Calculated properties

| Crystal | System | Theory | Remark | Result |
|---|---|---|---|---|
| amorphous indium zinc oxide (In:Zn = 1:5 in atomic ratio) with interstitial chlorine | site average, EF at the conduction-band edge, referenced to ½Cl2 | DD-PBE0 | a learned potential made the glass; not checked against measurements | formation energy (charge -1) -1.08 eV |
| Rh(CH3NC(CH3)NCH2)(CO)2 adsorbed on Rh(111) | - | r2SCAN+rVV10//rev-vdW-DF2 | the same calculation in rev-vdW-DF2 missed its lab check; a bond is so stretched that an adsorbate may be little more than its pieces; a ligand is bound by another atom than usual; the slab's lower magnetic state isn't used | formation energy (against Rh(s), CH4(g), NH3(g), H2O(g) and H2(g)) 6.42 eV |
| HCO on Mo(110) at an initial Cp coverage of 2.3 nm⁻² | 1.75 nm² surface supercell | rev-vdW-DF2 | this method missed its lab check on clean surfaces | formation energy (against CH4(g), H2O(g) and H2(g)) 0.29 eV |
| Cl_O in amorphous In-Ga-Zn-O (In:Ga:Zn = 5:1:3) | nearest neighbors of the original O atom: Zn (1.99 Å), In (2.08 Å), Zn (2.12 Å), In (2.19 Å), EF = EC, vs. ½Cl2 and ½O2 | DD-PBE0 | a learned potential made the glass; not checked against measurements; one site in one model; may include the glass's own relaxation | formation energy (charge +1) 1.50 eV |
| Al(CH3)Cl on Al/Ir-terminated IrAl(110) | - | optB88-vdW//rev-vdW-DF2 | the same calculation in rev-vdW-DF2 missed its lab check | formation energy (against Al(s), CH4(g), HCl(g) and H2(g)) -2.59 eV |
| SiFI2 adsorbed on the (131) surface of C54-phase TiSi2 with mixed Si/Ti termination (lattice parameters a < b < c) | - | RPBE//rev-vdW-DF2 | the same calculation in rev-vdW-DF2 missed its lab check | formation energy (against HF(g), SiH4(g), HI(g) and H2(g)) -3.70 eV |
| cyclo-C(CHC)CHCHCHCHCH adsorbed on Ru(0001) | - | RPBE//rev-vdW-DF2 | the same calculation in rev-vdW-DF2 missed its lab check | formation energy (against CH4(g) and H2(g)) 9.05 eV |
| CH2NH2/RhSi(011) (MnP-type, Si-terminated, axes b < a < c) | - | r2SCAN+rVV10//rev-vdW-DF2 | the same calculation in rev-vdW-DF2 missed its lab check | formation energy (against CH4(g), NH3(g) and H2(g)) 0.43 eV |
| interstitial H in amorphous In-Ga-Zn oxide (In:Ga:Zn = 1:2:1) | mean over sites, Fermi level at the conduction band minimum, against ½H2 | HISS | a learned potential made the glass; not checked against measurements | formation energy (charge +1) -0.14 eV; formation energy (charge -1, counting only the hydride at -1) 0.47 eV |
| an O vacancy holding one H in amorphous In-Ga-Zn oxide (In:Ga:Zn = 3:2:1) | mean over sites, Fermi level at the conduction band minimum, against ½O2 and ½H2 | HISS | a learned potential made the glass; not checked against measurements | formation energy (charge +1) 3.70 eV |
| Cl-for-O substitution in amorphous In-Ga oxide with 3 In to every 1 Ga | replacing O that was bonded to In at 2.15, 2.16, 2.17 and 2.21 Å, Fermi energy at the conduction band edge, with respect to ½Cl2 and ½O2 | HSE06 hybrid DFT | a learned potential made the glass; not checked against measurements; one site in one model | formation energy (charge +1) 2.59 eV |
| SiCl on the silicon-terminated IrSi(011) surface, Miller index referred to axes b < a < c | - | r2SCAN+rVV10//rev-vdW-DF2 | the same calculation in rev-vdW-DF2 missed its lab check | formation energy (against SiH4(g), HCl(g) and H2(g)) -1.96 eV |
| cyclo-CCCH2CH2CCH(O)CH2CH2 adsorbed on Ir(211) | - | optB88-vdW//rev-vdW-DF2 | the same calculation in rev-vdW-DF2 missed its lab check | formation energy (against H2O(g), CH4(g) and H2(g)) 6.81 eV |
| O-vacancy defect in an a-In-Zn-O film composition of In:Zn = 2:1 (atomic) | mean over 9 sites with 3 In around the O site, Fermi level at the conduction band minimum, against ½O2 | HSE06 hybrid DFT | a learned potential made the glass; not checked against measurements | formation energy (charge +2) 2.17 eV |
| Ni(tmeda)Cl adsorbed on Si-terminated NiSi2(111) | tmeda: tetramethylethylenediamine | r2SCAN+rVV10//rev-vdW-DF2 | the same calculation in rev-vdW-DF2 missed its lab check | formation energy (against Ni(s), CH4(g), NH3(g), HCl(g) and H2(g)) 3.53 eV |
| an interstitial O2 molecule in amorphous In-Zn oxide (In:Zn = 5:1) | mean over sites beside voids, Fermi level at the conduction band minimum, against O2 gas | r2SCAN meta-GGA | a learned potential made the glass; not checked against measurements, and a related check on crystals missed; without dispersion | formation energy (charge 0) 0.64 eV; formation energy (charge -1) 0.46 eV; formation energy (charge -2) 0.65 eV |
| oxygen vacancy near the SiO2/Si(001) interface | 3.1 Å from interface 2 on the amorphous SiO2 side, bonded to 2 Si atoms, EF at the valence-band top of Si, relative to molecular O2 | HISS | one site in one model; probably a metastable form; not checked against measurements | formation energy (charge +1) 8.10 eV |
| Al(C2H5)Cp adsorbed on Al/Rh-terminated RhAl(110) | - | RPBE//rev-vdW-DF2 | the same calculation in rev-vdW-DF2 missed its lab check | formation energy (against Al(s), CH4(g) and H2(g)) 7.01 eV |
| amorphous indium gallium oxide (In:Ga = 2:1 in atomic ratio) with interstitial hydrogen | averaged over 7 sites with the hydroxyl O coordinated by 1 In and 2 Ga, EF at the CBM, referenced to ½H2 | HSE06 hybrid DFT | a learned potential made the glass; not checked against measurements | formation energy (charge +1) -0.81 eV |
| V_O in a-InGaZnO4 | O environment 1Ga + 2Zn, 3-site mean, EF at the conduction band edge, with respect to ½O2 | HSE06 hybrid DFT | a learned potential made the glass; not checked against measurements; some of its traps are shallow in r2SCAN, and may ionise in a larger cell | formation energy (charge 0) 3.48 eV |
| oxygen vacancy near the Al2O3/Si(001) interface | 4.3 Å into the amorphous Al2O3 from interface 1, the upper (001) face of Si against Al2O3, at a site bonded to 3 Al, Fermi level at the VBM of Si, against O2 molecules | HISS | one site in one model; includes a wider rearrangement of the stack; an unsure charge correction; not checked against measurements | formation energy (charge +1) 5.67 eV |
| (CH3)3CN(ads) on Mo3Si(110) with Si termination | - | rev-vdW-DF2 | this method missed its lab check | formation energy (against CH4(g), NH3(g) and H2(g)) 1.81 eV |
| C2 surface species on ScSi(010) with Sc and Si in the topmost layer (axis lengths c < a < b) | - | optB88-vdW//rev-vdW-DF2 | the same calculation in rev-vdW-DF2 missed its lab check | formation energy (against CH4(g) and H2(g)) 3.09 eV |
| SiCl2F on Co/Si-terminated CoSi(100) | - | optB88-vdW//rev-vdW-DF2 | the same calculation in rev-vdW-DF2 missed its lab check | formation energy (against HF(g), SiH4(g), HCl(g) and H2(g)) -4.33 eV |
| O vacancy near the amorphous Al2O3/amorphous InGaZnO4 interface | interface 1, depth 0.6 Å into a-Al2O3, first shell of 3 Al, Fermi energy at the a-InGaZnO4 VBM, molecular O2 as reference | r2SCAN meta-GGA | one site in one model; not converged with the cell's size; a lower structure may be missing; not checked against measurements | formation energy (charge +2) -0.12 eV |
| CH2CHC on Al/Sc-terminated Al3Sc(111) | - | rev-vdW-DF2 | this method missed its lab check | formation energy (against CH4(g) and H2(g)) 3.35 eV |
| cyclo[CH(SiI2)CHCHCHCH] adsorbed on Si-terminated ZrSi2(021) (axes c < a < b) | - | optB88-vdW//rev-vdW-DF2 | the same calculation in rev-vdW-DF2 missed its lab check; some starts fell apart, so it may be short-lived | formation energy (against HI(g), SiH4(g), CH4(g) and H2(g)) 2.90 eV |
| AlH(CH3)2Br(ads) on Al3Ta(110) with Al termination | - | rev-vdW-DF2 | this method missed its lab check | formation energy (against Al(s), HBr(g), CH4(g) and H2(g)) -1.38 eV |
| N-for-O substitution in amorphous In-Ga oxide with 1 In to every 1 Ga | at an O site with original Ga–O bonds of 1.98 and 2.04 Å and In–O bonds of 2.16 and 2.54 Å, EF at the CBM, referenced to ½N2 and ½O2 | DD-PBE0 | a learned potential made the glass; not checked against measurements, and a related check on crystals missed; a single hole may be bound too weakly; one site in one model | formation energy (charge 0) 4.76 eV |
| Co(cyclo[CCHCHCHCH])(CO)2 adsorbed on Si-terminated CoSi2(111) precovered with 1.3 Co(Cp) per nm² | 1.49 nm² surface supercell | RPBE//rev-vdW-DF2 | the same calculation in rev-vdW-DF2 missed its lab check on clean surfaces | formation energy (against Co(s), CH4(g), H2O(g) and H2(g)) 11.20 eV |
| Al(C2H5)2 adsorbed on Al-terminated RuAl(100) | - | rev-vdW-DF2 | this method missed its lab check | formation energy (against Al(s), CH4(g) and H2(g)) 2.26 eV |
| W(CO) on Si-terminated tetragonal WSi2(112) | - | r2SCAN+rVV10//rev-vdW-DF2 | the same calculation in rev-vdW-DF2 missed its lab check | formation energy (against W(s), CH4(g), H2O(g) and H2(g)) 2.25 eV |